formula	method	remark	log10 of the forward rate constant in s⁻¹ (200 °C)	log10 of the forward rate constant in s⁻¹ (300 °C)	log10 of the forward rate constant in s⁻¹ (400 °C)	log10 of the backward rate constant in s⁻¹ (300 °C, per site at unit coverages)
the reaction AlCl3F* → AlCl2F* + Cl* on Al/Rh-terminated RhAl(110)	harmonic transition-state theory on optB88-vdW//rev-vdW-DF2	the same calculation in rev-vdW-DF2 missed its lab check on barriers	6.9	7.9	8.5	5.9